Calculated properties

Mo$_{6}$PbSe$_{8}$ Chevrel phase was studied in r²SCAN, where its absorption of a small sphere in water (400 to 700 nm) equals 7.2 μm²/μm³ and its absorption of a small sphere in water (700 to 1350 nm) equals 2.0 μm²/μm³.
Within r²SCAN, Pt$_{2}$PdSrSi$_{2}$ [P$\bar{3}$m1] is found to have an absorption of a small sphere in water (400 to 700 nm) of 27 μm²/μm³ and an absorption of a small sphere in water (700 to 1350 nm) of 2.6 μm²/μm³.
In$_{4}$AgRh$_{3}$ [R$\bar{3}$m] was studied in r²SCAN, where its absorption of a small sphere in water (400 to 700 nm) equals 23 μm²/μm³ and its absorption of a small sphere in water (700 to 1350 nm) equals 6.9 μm²/μm³.
Within r²SCAN, eta-Zn$_{2}$Ti$_{4}$N is found to have an absorption of a small sphere in water (400 to 700 nm) of 14 μm²/μm³ and an absorption of a small sphere in water (700 to 1350 nm) of 5.1 μm²/μm³.
Within r²SCAN, Al$_{5}$Cu$_{2}$Ca [Immm] is found to have an absorption of a small sphere in water (400 to 700 nm) of 8.4 μm²/μm³ and an absorption of a small sphere in water (700 to 1350 nm) of 4.7 μm²/μm³.
CoWTi$_{2}$ [P4/mmm] was studied in r²SCAN, where its absorption of a small sphere in water (400 to 700 nm) equals 11 μm²/μm³ and its absorption of a small sphere in water (700 to 1350 nm) equals 4.6 μm²/μm³.
Ni$_{9}$Mn$_{2}$Ge [P4/mmm] was studied in r²SCAN, where its absorption of a small sphere in water (400 to 700 nm) equals 13 μm²/μm³ and its absorption of a small sphere in water (700 to 1350 nm) equals 4.3 μm²/μm³.
Zn$_{4}$AgCa$_{2}$Si$_{3}$ [P$\bar{4}$m2] was studied in r²SCAN, where its absorption of a small sphere in water (400 to 700 nm) equals 11 μm²/μm³ and its absorption of a small sphere in water (700 to 1350 nm) equals 8.2 μm²/μm³.
Within r²SCAN, Ca12Zn6Al [Im-3] is found to have an absorption of a small sphere in water (400 to 700 nm) of 42 μm²/μm³ and an absorption of a small sphere in water (700 to 1350 nm) of 5.0 μm²/μm³.
AlCuFeTi [F$\bar{4}$3m] was studied in r²SCAN, where its absorption of a small sphere in water (400 to 700 nm) equals 13 μm²/μm³ and its absorption of a small sphere in water (700 to 1350 nm) equals 6.2 μm²/μm³.
Within r²SCAN, Pd$_{2}$NbZr$_{3}$ [P4/mmm] is found to have an absorption of a small sphere in water (400 to 700 nm) of 19 μm²/μm³ and an absorption of a small sphere in water (700 to 1350 nm) of 3.6 μm²/μm³.
Within r²SCAN, AlZn$_{3}$Ag$_{4}$Ca$_{2}$ [P$\bar{4}$m2] is found to have an absorption of a small sphere in water (400 to 700 nm) of 27 μm²/μm³ and an absorption of a small sphere in water (700 to 1350 nm) of 2.2 μm²/μm³.
Sr2MgSn8 [P4/mmm] was studied in r²SCAN, where its absorption of a small sphere in water (400 to 700 nm) equals 12 μm²/μm³ and its absorption of a small sphere in water (700 to 1350 nm) equals 2.0 μm²/μm³.
TaRuAs [P-6m2] was studied in r²SCAN, where its absorption of a small sphere in water (400 to 700 nm) equals 7.2 μm²/μm³ and its absorption of a small sphere in water (700 to 1350 nm) equals 2.8 μm²/μm³.
PdGe$_{2}$ [Fm$\bar{3}$m] was studied in r²SCAN, where its absorption of a small sphere in water (400 to 700 nm) equals 15 μm²/μm³ and its absorption of a small sphere in water (700 to 1350 nm) equals 5.0 μm²/μm³.
Within r²SCAN, Sn$_{2}$Pt$_{3}$Mg$_{2}$ [R3m] is found to have an absorption of a small sphere in water (400 to 700 nm) of 23 μm²/μm³ and an absorption of a small sphere in water (700 to 1350 nm) of 5.4 μm²/μm³.